crystal  symmetry  system  method  energy of the lowest unoccupied d state relative to the CBM (G0W0 on HSE06) [eV]
rutile NiF₂  P4₂/mnm, #136  -  spin-polarised G0W0@HSE06  0.68
CoAgF₃  P2₁/m, #11  start: HSE06  spin-polarised G0W0@HSE06  2.56
O3-CrKS₂  -  -  spin-polarised G0W0@HSE06  0.00
Ni₂CdO₃  P-3m1, #164  start: HSE06  spin-polarised G0W0@HSE06  1.88
CrKSe₂  R-3m, #166  start: HSE06  spin-polarised G0W0@HSE06  0.00
NiF₃  R-3, #148  -  spin-polarised G0W0@HSE06  0.00
Fe₂NiLiO₄  P1, #1  start: HSE06  spin-polarised G0W0@HSE06  0.00
VCdF₄  I4₁md, #109  start: HSE06  spin-polarised G0W0@HSE06  4.26
perovskite CoKF₃  -  -  spin-polarised G0W0@HSE06  0.44
rutile FeF₂  -  start: HSE06  spin-polarised G0W0@HSE06  1.73
Fe₅Li₃O₈  C2/m, #12  start: HSE06  spin-polarised G0W0@HSE06  0.00
FeMn₂O₃  C2/c, #15  start: HSE06  spin-polarised G0W0@HSE06  1.62